Simulation summary

Task: estimate the DD-PBE0 on HSE06 geometries result for the zinc–vacancy complex (Zn_Al–Vac_N) in AlN (charge +1, spin 1/2, about Cs symmetry, nucleus: Al with 4 N at 1.84 to 1.90 Å, 3.14 Å from the atom with the most spin).
Answer: quadrupole coupling constant CQ(²⁷Al) -3.80 MHz and site spin magnetisation (Voronoi-cell integration) 0.003 electrons

Task: estimate the DFT-HSE06 result for ruthenium incorporated on the aluminum sublattice in corundum (Al2O3) (charge 0, spin 1/2, about C3 symmetry, nucleus: Al with 6 O at 1.85 to 1.99 Å, 3.54 Å from the atom with the most spin, mean of 3 alike).
Answer: quadrupole coupling constant CQ(²⁷Al) -3.21 MHz, η 0.72, site spin magnetisation (Voronoi-cell integration) 0.001 electrons and atomic p spin population ρp (PAW sphere) 0.001 electrons